| Compound | Symmetry | Functional | Result |
|---|---|---|---|
| Al3Rh4Mn | Pmmm, orthorhombic | r2SCAN | product of resistivity and electron mean free path along the least favourable axis 29.3 ×10⁻¹⁶ Ω m²; spin polarisation of the current 9 % |
| Sc2Se | P-3m1 | r2SCAN | 3d orbital population per Sc atom (occupied states) 1.9; occupied Sc 3d band center relative to the Fermi level -1.89 eV; 4p orbital population per Se atom (occupied states) 4.7; occupied Se 4p band center relative to the Fermi level -4.89 eV |
| TiK2HF7 | P21/m, monoclinic | r2SCAN shifted to the HSE06 gap | index of refraction for c-polarized light (589 nm) 1.46; refractive index along the b axis at 589 nm 1.47; RI (589 nm, ⊥ bc plane) 1.49 |
| Al2ZnIr2CoZr3 | Amm2, orthorhombic | r2SCAN | DOS at EF with SOC 0.61 per eV per atom; cohesive energy Ec including the spin-orbit interaction 5.51 eV atom⁻¹ |